Computed values

With ωB97M-V//r2SCAN+rVV10, we obtain for the reaction O-H* + HfCpCl3 → O-Hf(C5H5)Cl2* + HCl (HfCpCl3 = trichloro(cyclopentadienyl)hafnium) at a full inhibitor layer of aniline (bound by aniline + OH* → C6H6N* + H2O; 4.2 per nm²) on amorphous HfO2 surface with an OH density of 6.7 nm⁻² (in-plane cell area 1.19 nm²) (remark: not checked against measurements; one patch of a glass that a learned potential made) a reaction energy between isolated reactants and isolated products of 2.01 eV.
With ωB97M-V//r2SCAN+rVV10, we obtain for the reaction Ru(PhEt)(Et-chd) → Ru(PhEt)* + Et-chd (with further changes of bonds; Ru(PhEt)(Et-chd) = (1-ethyl-1,4-cyclohexadiene)(ethylbenzene)ruthenium) on OH-terminated α-cristobalite SiO2(101) (single silanols, 4.9 OH/nm²) (in-plane cell area 1.63 nm²) (remark: not checked against measurements) a ΔEr for non-interacting reactants going to non-interacting products, with the surface annealed of 0.27 eV.
With rev-vdW-DF2//r2SCAN+rVV10, we obtain for the reaction N-H* + HfCp(NMe2)3 → N-Hf(C5H5)(NMe2)2* + HNMe2 (HfCp(NMe2)3 = (cyclopentadienyl)tris(dimethylamido)hafnium) on (111) face of TiN with a complete NH adlayer in the bulk-continuation nitrogen sites (in-plane cell area 0.93 nm²) (remark: not checked against measurements; the gaseous product is hardly bound there) an E(adsorbed products) − E(separated reactants) of 0.67 eV.